V4Ru3Pt2 (C2/m, no. 12) by r2SCAN meta-GGA → closest V–V contact distance 2.52 Å, shortest V–Ru bond length 2.56 Å, shortest V–Pt bond length 2.64 Å
Y2Ni3RuGa4 (P-4m2, no. 115) by r2SCAN meta-GGA → rigidity modulus 40.7 GPa, modulus of elasticity 110 GPa, Poisson ratio 0.35, crystallographic density D_x 7.43 g cm⁻³, bulk modulus B 126 GPa, universal anisotropy index (5G_V/G_R + K_V/K_R − 6) 0.29
SrCaCuF6 (P-31c, no. 163) by HSE06 hybrid DFT → largest absolute integrated magnetization in any Cu atomic sphere 0.83 μ_B
C12H18F12FeN6Sb2 (R-3, no. 148) by r²SCAN+rVV10 → Fe 3d electron count per atom (filled states) 6.5, centroid of the occupied Fe 3d PDOS (E_VBM = 0) -1.04 eV, Sb 5s electron count per atom (filled states) 0.6, centroid of the occupied Sb 5s PDOS (E_VBM = 0) -10.12 eV, Sb 5p electron count per atom (filled states) 0.8, centroid of the occupied Sb 5p PDOS (E_VBM = 0) -6.98 eV
C15H26Br2N2Zn (P1, no. 1) by r²SCAN+rVV10 shifted to the HSE06 gap → lowest photon energy with direct absorption coefficient α_dir ≥ 1 μm⁻¹ 6.08 eV, calculated energy difference ΔE (absorption onset minus band gap) 0.06 eV, lowest photon energy with direct absorption coefficient α_dir ≥ 10 μm⁻¹ 6.65 eV, 589 nm absorption coefficient due to k-conserving transitions 0.00 per μm, ideal solar conversion efficiency of a 0.5 micron thick PV cell without phonon-assisted absorption 0.0 %
CoAl3 (P63/mmc, no. 194) by r2SCAN meta-GGA → avg. Im ε_inter for λ from 800 to 2500 nm 7.0
Bi2Ir2O7 (Fd-3m, no. 227) by r2SCAN meta-GGA → imaginary part of the interband dielectric function at 0.5 eV 12, imaginary part of the interband dielectric function at 0.75 eV 11, imaginary part of the interband dielectric function at 1 eV 7.1, imaginary part of the interband dielectric function at 1.25 eV 5.3, imaginary part of the interband dielectric function at 1.5 eV 5.6, imaginary part of the interband dielectric function at 2 eV 1.4
Cs2VCl4F2 (C2/m) by r²SCAN+U+rVV10 → heat of formation -2.3 eV per atom